First-principles data

Q: What does HSE06 hybrid DFT give for vanadium incorporated on the silicon sublattice adjacent to aluminum incorporated on the silicon sublattice in 4H-carborundum (in its lowest form at each charge) (remark: not checked against measurements)?
A: The ΔE^f (q = 0, hydrostatic, ΔV/V0 = -1.5%) is 116 meV, the ΔE^f (q = 0, hydrostatic, ΔV/V0 = +1.5%) is -114 meV, the formation enthalpy change of the defect in charge state 0 with -2% equibiaxial strain in the (001) plane is 332 meV, the formation enthalpy change of the defect in charge state 0 with +2% equibiaxial strain in the (001) plane is -362 meV, the formation energy at -1% strain under [100] uniaxial stress relative to the unstrained crystal, charge state 0, energetically most favourable orientation is 62 meV and the formation energy at +1% strain under [100] uniaxial stress relative to the unstrained crystal, charge state 0, energetically most favourable orientation is -79 meV.